Computed values

formula; case; theory; remark; result; observed
1L-ZrS3 on an In(101) electrode; -; r²SCAN+rVV10 with HSE06 band edges; this method failed a lab check: a barrier's change between two contacts, against spectra; "electron injection barrier 0.049 eV; hole injection barrier 1.975 eV"; -
Pbca PdSe2(001) on Pbam PbZrO3(001); -; r²SCAN+rVV10; -; "ideal work of separation 0.58 J m-2; minimum interfacial distance 2.81 Å; interfacial dipole energy -0.12 eV"; -
ZrOs/4H-SiC(000-1) stack; -; DFT (r2SCAN); -; interfacial energy 2.11 J m-2; -
P63/mmc Zr(0001) on I-42d CdSnAs2(110); -; r²SCAN+rVV10 with HSE06 band edges; this method failed a lab check: a barrier's change between two metals on one substrate; "electron injection barrier -0.49 eV; hole injection barrier 0.68 eV"; -
H as an interstitial at the interface of In0.5Ga0.5As on InP(001); 1.43×10¹⁴ per cm²; DFT (r2SCAN); -; "energy of segregation to the interface from within InP -0.02 eV; energy of segregation to the interface from within In0.5Ga0.5As 0.04 eV; partitioning energy (bulk In0.5Ga0.5As minus bulk InP) -0.06 eV"; -
trigonal GeO2(10-10)/1L-MoSe2 interface; -; r²SCAN+rVV10; this method missed its lab check; static relative permittivity of the film normal to the interface 6.47; -
InBi/AlGaAs2(001) stack; -; r²SCAN with HSE06 band edges; this method failed its lab check; "electron injection barrier 1.20 eV; hole injection barrier 0.53 eV"; -
crystalline TaAlN2/ZrO2 gate stack, with 4.5 interfacial O atoms per nm²; -; DFT (r2SCAN); "a learned potential made the glass; this method failed its lab check"; eWF 3.670 eV; -
NbH2 on Ge(110); -; DFT (r2SCAN); -; interfacial energy 1.03 J m-2; -
HfO2(−111) (baddeleyite structure) with a Ni(001) overlayer; -; r²SCAN+rVV10 with HSE06 band edges; -; electron injection barrier 2.06 eV; Ni on HfO2: Schottky barrier for electrons = 3.4 eV (ALD film on (100) Si, internal photoemission)
La2Hf2O7(110)/LiO(11-20) interface; -; r²SCAN+rVV10; -; "ideal work of separation 0.91 J m-2; minimum interfacial distance 1.85 Å; interfacial dipole energy -0.32 eV"; -
Bi(0001) on Li2O(110) (antifluorite structure); -; r²SCAN+rVV10; this method failed a lab check: a work of adhesion's change between two substrates; "ideal work of separation 0.34 J m-2; work of adhesion (limited to the metal's work of cohesion) 0.34 J m-2; Young's contact angle 85 degrees"; -
amorphous-SiO2/mostly crystalline HfO2 interface with an oxide layer of Al and Ge in a 50:50 ratio; -; DFT (r2SCAN); a learned potential made the glass; "threshold voltage shift 0.237 V; extra thickness 2.347 Å; energy per cation relative to the crystalline oxide 0.337 eV"; -
β-AlIn0.25Ga0.75O3/β-(Al0.375Ga0.625)2O3 heterojunction grown on β-Ga2O3(010); -; a dielectric-dependent hybrid + SOC; this method failed a lab check: barrier for holes; valence band offset (β-AlIn0.25Ga0.75O3 relative to β-(Al0.375Ga0.625)2O3) -0.093 eV; -
AgInS2(101)/CdSnP2(101) heterojunction, coincidence cell 2; -; r²SCAN+rVV10; this method missed its lab check; "valence band offset (AgInS2 relative to CdSnP2) -0.29 eV; conduction band offset (AgInS2 relative to CdSnP2) -0.34 eV"; -
AlInAs2(100) [zincblende (110)]/Ag2SeO4(011) heterojunction; -; r²SCAN+rVV10 with HSE06 band edges; -; "valence band offset (AlInAs2 relative to Ag2SeO4) 1.94 eV; conduction band offset (AlInAs2 relative to Ag2SeO4) 1.31 eV"; -
Ta2O5(111) (B-type pentoxide type) with a CuZn(110) overlayer; -; r²SCAN+rVV10 with HSE06 band edges; -; electron injection barrier 1.27 eV; -
CoSn2 on AlN(000-1); -; DFT (r2SCAN); -; interfacial energy 1.86 J m-2; -
Ga0.9Mg0.1O1.45/4H-SiC; -; DFT (r2SCAN); a learned potential made the glass; "density ρ of the insulating film 4.902 g/cc; optical dielectric constant of the insulator 3.379"; -
HfIr/ZrO2 gate stack; -; DFT (r2SCAN); a learned potential made the glass; "work function of the separated electrode 3.584 eV; work of separation with slabs frozen at the interface geometry 3.782 J m-2"; -
In/6H-SiC(0001) stack; -; DFT (r2SCAN); -; interfacial energy 1.49 J m-2; -
La/GaN(10-10) stack; -; DFT (r2SCAN); -; interfacial energy -1.02 J m-2; -
crystalline IrNi on amorphous ZrO2 with 7 O/nm² between them; -; DFT (r2SCAN); "a learned potential made the glass; this method failed its lab check"; eWF 5.473 eV; -
AlAs on GaAs(001) with H incorporated interstitially at the interface; 1.56×10¹⁴ per cm²; hybrid DFT (HSE06); a nearly equal site gives another shift; "energy of segregation to the interface from within GaAs -0.10 eV; energy of segregation to the interface from within AlAs 0.03 eV; partitioning energy (bulk AlAs minus bulk GaAs) -0.12 eV; band offset shift (AlAs − GaAs) -0.09 eV"; -